DFT results

DFT-HSE06 gives HfMoN2 (Pnma) (remark: without scattering by electrons; metallic, and in good metals electrons carry most of the heat; the lattice part leaves out scattering by electrons, so may be too high) an a-axis lattice thermal conductivity at 300 K (BTE, HSE06) of 12.02 W m⁻¹ K⁻¹, a HSE06-BTE κ_l ∥ b at 300 K of 25.51 W m⁻¹ K⁻¹, a lattice thermal conductivity along the c axis at 300 K (BTE, HSE06) of 11.15 W m⁻¹ K⁻¹, an average isotopically pure lattice thermal conductivity at 300 K (BTE, HSE06) of 17.30 W m⁻¹ K⁻¹ and a κ_L along the highest-κ_L direction (BTE, HSE06, 300 K) of 25.51 W m⁻¹ K⁻¹.

DFT-HSE06 predicts that Cu2ZnSiSe2S2 (C2) has an a-axis lattice thermal conductivity at 300 K (BTE, HSE06) of 4.96 W m⁻¹ K⁻¹, a HSE06-BTE κ_l ∥ b at 300 K of 4.85 W m⁻¹ K⁻¹, a lattice thermal conductivity along the c axis at 300 K (BTE, HSE06) of 5.06 W m⁻¹ K⁻¹, a Λ at κ_cum/κ_L = 0.5 (HSE06 phonon BTE, 300 K) of 142.9 nm, an average isotopically pure lattice thermal conductivity at 300 K (BTE, HSE06) of 4.95 W m⁻¹ K⁻¹ and a 4ph share of the total scattering rate of heat-carrying phonons at 300 K (HSE06 phonon BTE) of 12.8 %.

DFT-HSE06 gives Na2Lu2B2TeO10 (P21/c) an a-axis lattice thermal conductivity at 300 K (BTE, HSE06) of 2.80 W m⁻¹ K⁻¹, a HSE06-BTE κ_l ∥ b at 300 K of 2.78 W m⁻¹ K⁻¹, a lattice thermal conductivity along the c axis at 300 K (BTE, HSE06) of 4.18 W m⁻¹ K⁻¹, a Λ at κ_cum/κ_L = 0.5 (HSE06 phonon BTE, 300 K) of 27.8 nm, an average isotopically pure lattice thermal conductivity at 300 K (BTE, HSE06) of 3.22 W m⁻¹ K⁻¹ and a 4ph share of the total scattering rate of heat-carrying phonons at 300 K (HSE06 phonon BTE) of 9.1 %.

DFT-HSE06 predicts that Ba2ZnN2 (I4/mmm) has an a-axis lattice thermal conductivity at 300 K (BTE, HSE06) of 2.29 W m⁻¹ K⁻¹, a HSE06-BTE κ_l ∥ b at 300 K of 2.29 W m⁻¹ K⁻¹, a lattice thermal conductivity along the c axis at 300 K (BTE, HSE06) of 2.65 W m⁻¹ K⁻¹, a Λ at κ_cum/κ_L = 0.5 (HSE06 phonon BTE, 300 K) of 5.7 nm, an average isotopically pure lattice thermal conductivity at 300 K (BTE, HSE06) of 2.43 W m⁻¹ K⁻¹ and a 4ph share of the total scattering rate of heat-carrying phonons at 300 K (HSE06 phonon BTE) of 19.4 %.

DFT-HSE06 predicts that X1-La2SiO5 has an a-axis lattice thermal conductivity at 300 K (BTE, HSE06) of 2.97 W m⁻¹ K⁻¹, a HSE06-BTE κ_l ∥ b at 300 K of 2.54 W m⁻¹ K⁻¹, a lattice thermal conductivity along the c axis at 300 K (BTE, HSE06) of 3.31 W m⁻¹ K⁻¹, a Λ at κ_cum/κ_L = 0.5 (HSE06 phonon BTE, 300 K) of 31.8 nm, an average isotopically pure lattice thermal conductivity at 300 K (BTE, HSE06) of 2.99 W m⁻¹ K⁻¹ and a 4ph share of the total scattering rate of heat-carrying phonons at 300 K (HSE06 phonon BTE) of 4.5 %.

HSE06+D3 predicts that DyPSe4 (P-1) has an a-axis lattice thermal conductivity at 300 K (BTE, HSE06) of 2.18 W m⁻¹ K⁻¹, a HSE06-BTE κ_l ∥ b at 300 K of 1.80 W m⁻¹ K⁻¹, a lattice thermal conductivity along the c axis at 300 K (BTE, HSE06) of 1.00 W m⁻¹ K⁻¹, a 4ph share of the total scattering rate of heat-carrying phonons at 300 K (HSE06 phonon BTE) of 7.0 %, a κ_L along the highest-κ_L direction (BTE, HSE06, 300 K) of 2.20 W m⁻¹ K⁻¹ and a Λ at κ_cum/κ_L = 0.5 (HSE06 phonon BTE, 300 K) of 28.3 nm.

DFT-HSE06 predicts that MgTa2O6 (Pbcn) has an a-axis lattice thermal conductivity at 300 K (BTE, HSE06) of 5.28 W m⁻¹ K⁻¹, a HSE06-BTE κ_l ∥ b at 300 K of 3.51 W m⁻¹ K⁻¹, a lattice thermal conductivity along the c axis at 300 K (BTE, HSE06) of 5.74 W m⁻¹ K⁻¹, a Λ at κ_cum/κ_L = 0.5 (HSE06 phonon BTE, 300 K) of 35.1 nm, an average isotopically pure lattice thermal conductivity at 300 K (BTE, HSE06) of 4.87 W m⁻¹ K⁻¹ and a 4ph share of the total scattering rate of heat-carrying phonons at 300 K (HSE06 phonon BTE) of 6.5 %.

DFT-HSE06 gives theta-Al2O3 (C2/m) an a-axis lattice thermal conductivity at 300 K (BTE, HSE06) of 27.51 W m⁻¹ K⁻¹, a HSE06-BTE κ_l ∥ b at 300 K of 48.76 W m⁻¹ K⁻¹, a lattice thermal conductivity along the c axis at 300 K (BTE, HSE06) of 33.75 W m⁻¹ K⁻¹, a Λ at κ_cum/κ_L = 0.5 (HSE06 phonon BTE, 300 K) of 51.4 nm, an average isotopically pure lattice thermal conductivity at 300 K (BTE, HSE06) of 36.97 W m⁻¹ K⁻¹ and a 4ph share of the total scattering rate of heat-carrying phonons at 300 K (HSE06 phonon BTE) of 3.4 %. As measured, Al2O3 (corundum, R-3c) has a thermal conductivity of 0.3 W/(cm K), or 30 W/(m K) (in the basal plane, 298 K). As measured, Al2O3 (α (sapphire), R-3c) has a thermal conductivity of 35 W/(m K) (single crystal, along c).